Calculations on the reaction [C5H4N]* + Ru(PhEt)(Et-chd) → [C5H4N]Ru(PhEt)* + Et-chd (Ru(PhEt)(Et-chd) = (1-ethyl-1,4-cyclohexadiene)(ethylbenzene)ruthenium) at a full inhibitor layer of pyridine (bound by pyridine → C5H4N* + ½ H2; 4.5 per nm²) on clean TiN(100) surface (10 Pa gas pressure, 1.78 nm² cell) with transition-state theory on r2SCAN+rVV10 (remark: not checked against measurements; from a constrained structure, not a true saddle; its electronic state is in doubt; with estimated vibrations) yield an activation energy of the reaction from the adsorbed state, from the local Arrhenius slope at 250 °C of 6.14 eV, a log₁₀ of the Arrhenius prefactor for the surface reaction starting from the adsorbed state, in s⁻¹, at 250 °C of 13.9 and a log k (base 10, k in s⁻¹) for the surface reaction from the adsorbed state at 250 °C of -45.3.
Calculations on the reaction Ru(acac)2(CO)2 → C12H13O6Ru* + H* (by C-H scission; Ru(acac)2(CO)2 = bis(acetylacetonato)dicarbonylruthenium) on bare Ru(0001) (1.57 nm² cell, gas at 10 Pa) with transition-state theory on rev-vdW-DF2//r2SCAN+rVV10 (remark: this method missed its lab check on sticking probabilities; the adsorbed molecule has a nearly broken bond; with estimated vibrations) yield an activation energy of the reaction from the adsorbed state, from the local Arrhenius slope at 250 °C of 0.70 eV and a log k (base 10, k in s⁻¹) for the surface reaction from the adsorbed state at 250 °C of 5.3.
With transition-state theory on HSE06-D3(BJ)//r2SCAN+rVV10, we obtain for the reaction O-H* + MoF6 → O-MoF5* + HF on β-Si3N4(0001) with surface group densities of 6.0 nm⁻² (OH) and 6.0 nm⁻² (NH) (10 Pa gas pressure, 1.50 nm² cell) (remark: r2SCAN+rVV10 missed its lab check on sticking probabilities; includes a surface proton's move; the slab has a lower form) an activation energy of the reaction from the adsorbed state, from the local Arrhenius slope at 250 °C of 1.02 eV and a log k (base 10, k in s⁻¹) for the surface reaction from the adsorbed state at 250 °C of 3.4.
Calculations on the reaction MoO2Cl2 → MoOCl2* + O* at a full inhibitor layer of butylphosphonic acid (bound by BuPO3H2 → PC4H10O3* + ½ H2; 5.4 per nm²) on pristine W(110) (10 Pa gas pressure, 1.48 nm² cell) with transition-state theory on r2SCAN+rVV10 (remark: not checked against measurements; a higher saddle may lie on the way; from a constrained structure, not a true saddle; other bonds change too; the adsorbed precursor is ionized, so this holds only at about one per cell; the inhibitors move aside, over an unknown barrier; the top may be a constrained point on the way into the layer; with estimated vibrations) yield an activation energy of the reaction from the adsorbed state, from the local Arrhenius slope at 400 °C of 1.81 eV, a log₁₀ of the Arrhenius prefactor for the surface reaction starting from the adsorbed state, in s⁻¹, at 400 °C of 12.0, a log k (base 10, k in s⁻¹) for the surface reaction from the adsorbed state at 400 °C of -1.5 and a log₁₀ of the forward reaction rate per surface site (s⁻¹) at 400 °C, back reaction ignored of -6.7.
With transition-state theory on HSE06-D3(BJ)//r2SCAN+rVV10, we obtain for the reaction MoOF4 → MoOF3* + F* on wurtzite CoO(0001) with 5.7 bridging OH per nm² (a model of cobalt's native oxide) (1.40 nm² cell, gas at 10 Pa) (remark: r2SCAN+rVV10 missed its lab check on sticking probabilities; a higher saddle may lie on the way; includes a rearrangement of the surface; other bonds change too) an activation energy of the reaction from the adsorbed state, from the local Arrhenius slope at 250 °C of 0.75 eV, a log k (base 10, k in s⁻¹) for the surface reaction from the adsorbed state at 250 °C of 5.8 and a log₁₀ of the forward reaction rate per surface site (s⁻¹) at 250 °C, back reaction ignored of 4.2.
Calculations on the reaction Mo(NMe2)4 → C8H23MoN4* + H* (by C-H scission; Mo(NMe2)4 = tetrakis(dimethylamido)molybdenum) at a full inhibitor layer of butanethiol (bound by BuSH → C4H9S* + ½ H2; 5.9 per nm²), less one molecule per cell, on pristine Mo(110) (10 Pa gas pressure, 1.54 nm² cell) with transition-state theory on optB88-vdW//r2SCAN+rVV10 (remark: not checked against measurements; a higher saddle may lie on the way; an unconfirmed saddle; its electronic state is in doubt; with estimated vibrations) yield an activation energy of the reaction from the adsorbed state, from the local Arrhenius slope at 250 °C of 3.49 eV and a log k (base 10, k in s⁻¹) for the surface reaction from the adsorbed state at 250 °C of -24.2.
Calculations on the reaction O-H* + Al(iBu)3 → O-Al(iBu)2* + isobutane (Al(iBu)3 = triisobutylaluminium) on methylated amorphous SiO2 (a model of SiOCH), with 2.8 Si-CH3 and 1.4 OH per nm² (1.45 nm² cell, gas at 10 Pa) with transition-state theory on HSE06-D3(BJ)//r2SCAN+rVV10 (remark: r2SCAN+rVV10 missed its lab check on sticking probabilities; crowded by its periodic images; one patch of a glass that a learned potential made; the slab may have a lower form) yield an activation energy of the reaction from the adsorbed state, from the local Arrhenius slope at 250 °C of 0.20 eV and a log k (base 10, k in s⁻¹) for the surface reaction from the adsorbed state at 250 °C of 11.2.
Calculations on the reaction [C4H10O3P]* + Ru(tmm)(CO)3 → [C4H10O3P]Ru(tmm)(CO)2* + CO (Ru(tmm)(CO)3 = tricarbonyl(trimethylenemethane)ruthenium) at a full inhibitor layer of butylphosphonic acid (bound by BuPO3H2 + OH* → PC4H10O3* + H2O; 5.4 per nm²) on a-Al2O3 with a surface OH coverage of 7.2 per nm² (10 Pa gas pressure, 1.11 nm² cell) with transition-state theory on rev-vdW-DF2//r2SCAN+rVV10 (remark: not checked against measurements; from a constrained structure, not a true saddle; one patch of a glass that a learned potential made; the reference layer relaxed to a lower form; the slab has a lower form; with estimated vibrations) yield an activation energy of the reaction from the adsorbed state, from the local Arrhenius slope at 250 °C of 3.91 eV, a log k (base 10, k in s⁻¹) for the surface reaction from the adsorbed state at 250 °C of -25.7 and a log10 of the reaction probability at 250 °C of -39.6.
Calculations on the reaction O-H* + HfCl4 → O-HfCl3* + HCl on a-TiO2 with a surface OH coverage of 4.1 per nm² (10 Pa gas pressure, 1.46 nm² cell) with transition-state theory on rev-vdW-DF2//r2SCAN+rVV10 (remark: this method missed its lab check on sticking probabilities; one patch of a glass that a learned potential made; with estimated vibrations) yield an activation energy of the reaction from the adsorbed state, from the local Arrhenius slope at 250 °C of 0.44 eV, a log k (base 10, k in s⁻¹) for the surface reaction from the adsorbed state at 250 °C of 8.8, a base-10 logarithm of the reverse rate coefficient in s⁻¹ at 250 °C of 11.0 and a log10 of the reaction probability at 250 °C of 0.0.
With transition-state theory on r2SCAN+rVV10, we obtain for the reaction O-H* + HfCp(OMe)3 → O-Hf(C5H5)(OMe)2* + MeOH (HfCp(OMe)3 = (cyclopentadienyl)trimethoxohafnium) on a-HfO2 with a surface OH coverage of 6.7 per nm² (10 Pa gas pressure, 1.19 nm² cell) (remark: this method missed its lab check on sticking probabilities; one patch of a glass that a learned potential made) an activation energy of the reaction from the adsorbed state, from the local Arrhenius slope at 250 °C of 0.82 eV, a log₁₀ of the Arrhenius prefactor for the surface reaction starting from the adsorbed state, in s⁻¹, at 250 °C of 13.7, a log k (base 10, k in s⁻¹) for the surface reaction from the adsorbed state at 250 °C of 5.8 and a log10 of the reaction probability at 250 °C of 0.0.
With transition-state theory on ωB97M-V//r2SCAN+rVV10, we obtain for the reaction Cl* + B2H6 → H* + B2H5Cl on 2×1 reconstruction of the Si0.5Ge0.5 (100) surface terminated with one chlorine per dimerized atom (10 Pa gas pressure, 1.22 nm² cell) (remark: r2SCAN+rVV10 missed its lab check on sticking probabilities; a lower path may exist; one random arrangement of the alloy) an activation energy of the reaction from the adsorbed state, from the local Arrhenius slope at 250 °C of 1.84 eV, a log k (base 10, k in s⁻¹) for the surface reaction from the adsorbed state at 250 °C of -6.6, a base-10 logarithm of the reverse rate coefficient in s⁻¹ at 250 °C of -2.4 and a log10 of the reaction probability at 250 °C of -19.7.
Calculations on the reaction SiH4 → SiH3* + H* on pristine Si(100) with tilted dimers in a p(2×2) arrangement (10 Pa gas pressure, 1.18 nm² cell) with transition-state theory on rev-vdW-DF2//r2SCAN+rVV10 (remark: this method missed its lab check on sticking probabilities; a lower path may exist) yield an activation energy of the reaction from the adsorbed state, from the local Arrhenius slope at 250 °C of 0.30 eV, a log k (base 10, k in s⁻¹) for the surface reaction from the adsorbed state at 250 °C of 9.2, a base-10 logarithm of the reverse rate coefficient in s⁻¹ at 250 °C of -5.9 and a log10 of the reaction probability at 250 °C of -2.7.